Simulation summary

## surface reaction SiICH₂CHCH₂_ads → SiCH₂CHCH₂_ads + I_ads on CoSi₂(110), Co/Si termination
optB88-vdW//rev-vdW-DF2 results
remark: not checked against measurements; the surface itself rearranges
Δ_rE for separately adsorbed species: 0.15 eV

## elementary step *SiCl₂F₂ → *SiCl₂F + *F on the Ni/Si-terminated (010) facet of NiSi in the cell setting with b < a < c
optB88-vdW//rev-vdW-DF2 results
remark: not checked against measurements
Δ_rE for separately adsorbed species: -0.90 eV

## H₂O₂* decomposition to 2 OH* on the (111) surface of rhodium already carrying 1.9 cyclopentadienyl (Cp) groups per square nanometer, cell cross-section 1.57 nm^2
optB88-vdW//rev-vdW-DF2 results
remark: not checked against measurements
Δ_rE for separately adsorbed species: -2.78 eV

## the reaction RuCp2* + H* → Ru(Cp)* + CpH* on Al/Ru-terminated RuAl(110)
RPBE//rev-vdW-DF2 results
remark: this method puts whole depositions too far uphill
Δ_rE for separately adsorbed species: -1.00 eV

## the reaction AlH3* → AlH2* + H* on Al-terminated NiAl(100)
RPBE//rev-vdW-DF2 results
remark: this method puts whole depositions too far uphill
Δ_rE for separately adsorbed species: -0.16 eV

## amorphous Zn₂SiO₄ network, reaction Si-O + H2 → Si-H + H-O of one molecule with one Si-O bond, one scissile bond of 1.65 Å chosen for a low-energy product, 4 O around the attacked Si, 1 Si and 2 Zn around the leaving O at 91° and 111° to the scissile bond
PBE0-D3(BJ) on r²SCAN+rVV10 geometries results
remark: the same calculation in r2SCAN+rVV10 missed its lab check on reaction energies; a learned potential made the glass; other bonds change too; the search is unsure in glasses with a metal; reducing the cations instead may be far more favourable
reaction energy ΔE referenced to the isolated molecule and the bare glass, negative if favorable: 0.16 eV

## CH₃NH₂(a) → CH₃(a) + NH₂(a) at the Si-terminated Mo₅Si₃(110) surface
rev-vdW-DF2 results
remark: not checked against measurements
Δ_rE for separately adsorbed species: -1.09 eV

## dissociation step *CH₃NH → *CH₃ + *NH on the (111) facet of Pt
r²SCAN+rVV10//rev-vdW-DF2 results
remark: not checked against measurements
Δ_rE for separately adsorbed species: -0.39 eV

## surface reaction TiCl₄* + SiCl₃* → TiCl₃* + SiCl₄* on the mixed Si/Ti-terminated C54-TiSi₂(131) surface (axes a < b < c)
optB88-vdW//rev-vdW-DF2 results
remark: this method puts whole depositions too far uphill
Δ_rE for separately adsorbed species: 1.39 eV

## amorphous Na₂Si₂O₅ network, reaction Na-O + HF → Na-F + H-O of one molecule with one Na-O bond, one site picked for a low TS, d(Na–O) = 2.55 Å, CN(attacked Na) = 5 O, CN(leaving O) = 1 Si + 3 Na, angles to the bond at O = 84°, 89°, 161°
PBE0-D3(BJ) on r²SCAN+rVV10 geometries results
remark: the same calculation in r2SCAN+rVV10 missed its lab check on reaction energies; a learned potential made the glass; other bonds change too; the search is unsure in glasses with a metal; the molecule falls apart with no barrier; the attacked bond doesn't fully break
reaction energy ΔE referenced to the isolated molecule and the bare glass, negative if favorable: -1.72 eV

## otherwise bare Si(111) (2×2) adatom surface, reaction I* + H* → HI(g) (recombinative desorption) at an adatom and the nearest rest atom (Si-I and Ge-H), periodic surface cell, 1.54 nm²
RPBE//r²SCAN+rVV10 results
remark: not checked against measurements
net reaction energy to the desorbed, separated products: 1.76 eV

## reaction Si(CH3)2(OCH(CH2N(CH3)2)(CH3))* → dmap* + Si(CH3)2* on Ni(111), dmap: 1-dimethylamino-2-propoxide
optB88-vdW//rev-vdW-DF2 results
remark: not checked against measurements
Δ_rE for separately adsorbed species: 0.20 eV

## the reaction CH3CH2CH2CH2* → CH3CH2CH2CH* + H* on Mo/Si-terminated tetragonal MoSi2(110)
rev-vdW-DF2 results
remark: not checked against measurements
Δ_rE for separately adsorbed species: -0.05 eV

## ZnF₂(110) facet, ligand transfer F* + BBr3 → Br* + BFBr2, which hands Br to a top Zn atom (originally bonded to 5 F), 1.65 nm^2 surface supercell
HSE06-D3(BJ)//r²SCAN+rVV10 results
remark: not checked against measurements; the product has a lower form
overall reaction energy, separated reactants to separated products: -0.65 eV
energy to desorb the gaseous product: 0.59 eV

## a-SiBCN containing 8 at.% H (Si₂₈B₂₄N₅₄C₈H₁₀ cell), reaction Si-C + CH3OH → Si-OCH3 + H-C of one molecule with one Si-C bond, single typical site: bond length 1.9 Å, Si under attack with 3 N and 1 C neighbors, departing C with 2 B and 2 Si neighbors and angles to the bond of 99°, 107° and 119°
PBE0-D3(BJ) on r²SCAN+rVV10 geometries results
remark: the same calculation in r2SCAN+rVV10 missed its lab check on reaction energies; the glass is a bond-switching model; this glass's gap and easiest reactions may be those of defects
reaction energy ΔE referenced to the isolated molecule and the bare glass, negative if favorable: 4.02 eV

## clean AlN (10-10), reaction H2O(g) → OH* + H* (dissociative adsorption; OH goes to the Al atom and H to the N atom) at two top atoms that face each other across a trough (bare Al and bare N), periodic surface cell, 1.23 nm²
rev-vdW-DF2//r²SCAN+rVV10 results
remark: not checked against measurements
energy of the product relative to the separated reactants: -2.66 eV